Simulation summary

| Crystal | Case | Functional | Remark | Result |
|---|---|---|---|---|
| single Ti adatom on Ru(0001), with a quarter layer of O in hcp hollows (2×2) | with any surface reaction taken into account | GGA-PBEsol | the same calculation in r2SCAN+rVV10 missed its lab check; it reacts with the surface, and a lower structure may well be missing | E$_{bind}$ vs. free atom (> 0 if bound) 7.06 eV |
| sinoite (Si$_{2}$N$_{2}$O) | (O$_{\mathrm{N}}$ + B$_{\mathrm{Si}}$) complex, charge 0, atom: Si with 2 O at 1.62 to 1.64 Å and 2 N at 1.72 Å, 1.6 Å from the defect | HSE06 ΔSCF on r2SCAN geometries | such values missed their lab check; the frozen core may make Si's shifts 10 to 20% too large | Si 2p XPS chemical shift relative to the defect-free host 0.34 eV |
| substitutional O_C in the Ti$_{3}$AlC(001)-electrode/a-HfO$_{2}$/Ti$_{3}$AlC(001)-electrode stack | 6-fold Ti-coordinated site in the electrode, 2.0 Å from interface 1, 7.2×10¹³ cm⁻² | HSE | one site in one model; run without spin | charge state of the O atom by Bader charge partitioning -1.60 e |
| Si-I | point defect Fe$_{\mathrm{i}}$, μ$_{tot}$(q = +1) = 3 μB, μ$_{tot}$(q = 0) = 2 μB | r²SCAN | this level is far from its measurements | configuration-coordinate difference ΔQ between the q = +1 and q = 0 equilibrium geometries 1.07 amu^½ Å; largest shift in atomic position between the relaxed +1 and 0 charge states 0.10 Å |
| Ca/Ti co-substituted wurtzite AlN with cation-site fractions of 16.7% Ca and 16.7% Ti | 0 GPa, Al$_{32}$Ca$_{8}$Ti$_{8}$N$_{48}$ quasirandom supercell, single configuration | LDA | - | c-axis longitudinal acoustic velocity with piezoelectric stiffening 8.68 km/s |
| reactant complex of the gas-phase protolysis Ir(MeCp)(cod) + HCl → Ir(cod)Cl + MeCpH | singlet; MeCpH: 1-methylcyclopentadiene, cod: 1,5-cyclooctadiene | PW6B95-D3(BJ)//ωB97X-D3(BJ) | not checked against measurements | ΔH(298 K) relative to separated reactants -31.3 kJ/mol |
| Ti(C$_{2}$H$_{4}$)F$_{3}$ adsorbate on γ-phase TiAl(110) with Al termination | - | rev-vdW-DF2 | this method missed its lab check | reaction energy to form it from solid titanium and gaseous CH$_{4}$, HF and H$_{2}$ -4.53 eV |
| additional C atom in a-Ru$_{50}$Ta$_{50}$ | in one cell, at the highest saddle of the easiest endless path, with nearby atoms Ru 2.01, Ta 2.09, Ta 2.10, Ta 2.12, Ru 2.31 Å away | r²SCAN | a learned potential made the glass; no mode is imaginary here, as the unstable one also moves the host | vibration frequency of the softest of the three carbon modes in a static host 133 cm⁻¹; partial-Hessian vibrational frequency (only the C atom displaced, middle of three modes) 627 cm⁻¹; C vib. freq. (highest of 3, fixed host) 697 cm⁻¹ |
| amorphous In-Ga-Zn-O (In:Ga:Zn = 3:1:1) | O atom (neighbours Zn at 1.94 Å (which has 4 O), Zn at 2.00 Å (4 O), In at 2.11 Å (4 O); 3.22 Å from the defect) at an O vacancy (charge +1; the missing O was bonded to 2 In and 2 Zn; nearest metals Zn at 1.7 Å, In at 2.1 Å, Zn at 2.3 Å, In at 2.4 Å and In at 3.8 Å) | LAK on r2SCAN geometries | not checked against measurements; a learned potential made the glass; it may ionize in a larger cell; this form is never the stable one in HSE06 | contact hyperfine parameter for O-17 -74.0 MHz; principal value of A(¹⁷O) with the smallest magnitude -59.0 MHz; principal ¹⁷O HFCC (middle in magnitude) -59.0 MHz; largest-magnitude principal value of the ¹⁷O hyperfine tensor -104 MHz |
| β-Si$_{3}$N$_{4}$(0001) surface with 6.0 NH$_{2}$/nm² and 6.0 NH/nm² | reaction N-Hf(NEtMe)3* + NH3 + NH3 → N-Hf(NH2)(NEtMe)2* + HNEtMe + NH3 (co-reactant's ligand exchange; following N-H* + Hf(NEtMe)4 → N-Hf(NEtMe)3* + HNEtMe; the grafted Hf is bonded to one NH and one NH2 of the surface), slab model with a 1.50 nm² lateral cell | r2SCAN+rVV10 | not checked against measurements | co-adsorption energy of both molecules before reaction, negative if bound -0.93 eV; net reaction energy including product desorption, from separated reactants to separated products 0.31 eV; ΔE$_{rxn}$ from the separated reactants to the separated products, at the most favourable site found -0.13 eV; energy of reaction from isolated reactants to adsorbed products, before any product desorbs -0.49 eV; total desorption energy for the two gaseous byproducts 0.80 eV |
| clean TiSi$_{2}$(001) with the C54 structure | HfCl4 adsorbed on a full inhibitor layer of 3-hexyne (bound by hexyne → C6H9* + H*; 2.6 per nm²), less one molecule per cell,, 1.57 nm² of surface per supercell | optB88-vdW//r2SCAN+rVV10 | not checked against measurements; the slab has a lower form | molecular E$_{ads}$, negative for exothermic adsorption -3.13 eV |
| gas-phase reaction [NbH5]2 → 2 NbH5 | - | ωB97M-V//PBE0-D3(BJ) | not checked against measurements; unsure, as CCSD(T) disagrees | heat of dissociation at 298 K 267.2 kJ/mol; Gibbs free energy of reaction at 298 K and 1 bar 213 kJ/mol; Gibbs free energy of reaction at 500 K and 1 bar 175 kJ/mol; Gibbs free energy of reaction at 700 K and 1 bar 138 kJ/mol |